VGe [No. 198] by HSE06 -> theoretical band gap 0.00 eV
Bi2Ba3P4 [No. 15] by B1WC -> theoretical band gap 1.04 eV
cubic InN by revTPSS -> theoretical band gap 0.00 eV; vs measured: band gap = 0.61 eV (zincblende, direct)
1T-SiTe2 [P-3m1], +3% uniaxial strain along [11-20] by LDA -> theoretical band gap 0.00 eV
LuF3 [No. 176], with the lattice vectors of NpF3 by HSEsol -> theoretical band gap 8.84 eV
Pb4H6Cl10Si4 [No. 2], at 1.5 gigapascals by r2SCAN+rVV10 -> theoretical band gap 2.10 eV
GaRuCd [No. 63], with the lattice vectors of MgRuGa by PBEsol+DMFT -> theoretical band gap 0.00 eV
WTeO6 [Cmmm] by PBE0@PBE -> theoretical band gap 3.57 eV